When Zn4Hf4BiSb3 [I4mm] is calculated with BEEF-vdW (remark: doubtful: it includes the strain energy of another functional's geometry), the energy of mixing from ZnHfBi and ZnHfSb in the P4/nmm structure is 5.754 meV/atom.